DFT results

Task: estimate the a learned potential, quasi-harmonic to first order, on a structure that the potential relaxed and DFT didn't result for CSi$_{3}$Zr$_{5}$ (space group No. 193).
Answer: α$_{L}$ (directional avg., 300 K, ML potential) 7.8 ppm/K, MLIP-predicted mode-averaged Gruneisen parameter at T = 300 K 1.66, thermal pressure coefficient αK_T at 300 K (MLIP) 3.52 MPa/K, linear thermal expansion coefficient along the a axis at 300 K from a machine-learning potential 2.4 ppm/K, linear thermal expansion coefficient along the b axis at 300 K from a machine-learned potential 2.4 ppm/K and coefficient of linear thermal expansion parallel to c at 300 K (machine learning force field) 18.8 ppm/K

Q: What does a learned potential, quasi-harmonic to first order, on a structure that the potential relaxed and DFT didn't give for Li5Pd4Zn2Ga7 (space group C2/m)?
A: The α$_{L}$ (directional avg., 300 K, ML potential) is 20.7 ppm/K, the MLIP-predicted mode-averaged Gruneisen parameter at T = 300 K is 2.00 and the thermal pressure coefficient αK_T at 300 K (MLIP) is 5.35 MPa/K.